DFT results

[DFT-PBEsol] NaCl-type MgO with 4 Al on Mg sites and 2 vacant Mg sites in 16 formula units, lowest arrangement found, stress-free, space group C2/m, pseudocubic axes a ≤ b ≤ c (remark: the same calculation in PBEsol on the r2SCAN+rVV10 structure missed its lab check): optical dielectric constant along the a axis = 3.15, clamped-ion permittivity along the b axis = 3.10, c-axis electronic dielectric constant = 3.11
[DFT-PBEsol] rutile TiO2 with 1 Zn for Ti and 2 Ta for Ti in 16 formula units, lowest arrangement found, stress-free, space group Cm, the ideal rutile cell's axes a ≤ b (remark: the same calculation in PBEsol on the r2SCAN+rVV10 structure missed its lab check; the rutile cell can't hold a distortion that may lower it): optical dielectric constant along the a axis = 6.84, clamped-ion permittivity along the b axis = 6.84, c-axis electronic dielectric constant = 7.99
[DFT-PBEsol] coherent, periodic (110) multilayer of perovskite-phase SrTiO3 and SrHfO3, 2 and 2 cation planes in turn, stress-free, space group Pc, pseudocubic axes a ≤ b (remark: the same calculation in PBEsol on the r2SCAN+rVV10 structure missed its lab check): optical dielectric constant along the a axis = 5.14, clamped-ion permittivity along the b axis = 5.14, c-axis electronic dielectric constant = 4.87
[DFT-PBEsol] anatase cell of 16 TiO2 units with 1 of its oxygen atoms replaced by sulfur, stress-free, space group P1, the ideal anatase cell's axes a ≤ b (remark: the same calculation in PBEsol on the r2SCAN+rVV10 structure missed its lab check; functionals give different space groups): optical dielectric constant along the a axis = 6.88, clamped-ion permittivity along the b axis = 7.25, c-axis electronic dielectric constant = 6.51
[DFT (LDA)] perovskite SrZrO3 with 1 substitutional W_Zr and 1 V_Sr in 8 formula units, lowest arrangement found, stress-free, space group P1, pseudocubic axes a ≤ b ≤ c (remark: the same calculation in PBEsol on the r2SCAN+rVV10 structure missed its lab check): optical dielectric constant along the a axis = 4.78, clamped-ion permittivity along the b axis = 4.76, c-axis electronic dielectric constant = 4.85
[DFT-PBEsol] (La, Ga) co-substituted perovskite BaTiO3 (2 La on Ba sites and 2 Ga on Ti sites per 8 formula units), one quasi-random cell, stress-free, space group Cm, pseudocubic axes a ≤ b ≤ c (remark: the same calculation in PBEsol on the r2SCAN+rVV10 structure missed its lab check): optical dielectric constant along the a axis = 6.01, clamped-ion permittivity along the b axis = 5.89, c-axis electronic dielectric constant = 5.89
[DFT (LDA)] anatase TiO2 with 1 Pb for Ti and 2 F for O in 16 formula units, lowest arrangement found, stress-free, space group P-4m2, the ideal anatase cell's axes a ≤ b (remark: the same calculation in PBEsol on the r2SCAN+rVV10 structure missed its lab check): optical dielectric constant along the a axis = 6.36, clamped-ion permittivity along the b axis = 6.36, c-axis electronic dielectric constant = 6.12
[DFT-PBEsol] perovskite BaTiO3 with 1 Al substituting for Ti and 1 H interstitial per 8 formula units, lowest arrangement found, stress-free, space group P1, pseudocubic axes a ≤ b ≤ c (remark: the same calculation in PBEsol on the r2SCAN+rVV10 structure missed its lab check): optical dielectric constant along the a axis = 5.93, clamped-ion permittivity along the b axis = 5.71, c-axis electronic dielectric constant = 5.59
[DFT (LDA)] rutile TiO2 with 1 Be for Ti and 2 Sb for Ti in 16 formula units, lowest arrangement found, stress-free, space group P1, the ideal rutile cell's axes a ≤ b (remark: the same calculation in PBEsol on the r2SCAN+rVV10 structure missed its lab check; the rutile cell is partly reconstructed; the rutile cell can't hold a distortion that may lower it): optical dielectric constant along the a axis = 6.33, clamped-ion permittivity along the b axis = 6.32, c-axis electronic dielectric constant = 7.44
[PBEsol on r2SCAN+rVV10 geometries] KTaO3 with the perovskite structure, (110) film at 0% biaxial strain, space group Pm-3m, pseudocubic axes a ≤ b (remark: this method missed its lab check): optical dielectric constant along the a axis = 5.46, clamped-ion permittivity along the b axis = 5.46, c-axis electronic dielectric constant = 5.46
[DFT-PBEsol] (Ca, Hf) co-substituted perovskite SrTiO3 (6 Ca on Sr sites and 6 Hf on Ti sites per 8 formula units), one quasi-random cell, stress-free, space group P1, pseudocubic axes a ≤ b ≤ c (remark: the same calculation in PBEsol on the r2SCAN+rVV10 structure missed its lab check): optical dielectric constant along the a axis = 4.74, clamped-ion permittivity along the b axis = 4.79, c-axis electronic dielectric constant = 4.69
[PBEsol on r2SCAN+rVV10 geometries] perovskite CaTiO3 with 1 Mg and 1 W both substituting for Ti per 8 formula units, lowest arrangement found, stress-free, space group P1, pseudocubic axes a ≤ b ≤ c (remark: this method missed its lab check): optical dielectric constant along the a axis = 5.74, clamped-ion permittivity along the b axis = 5.79, c-axis electronic dielectric constant = 5.70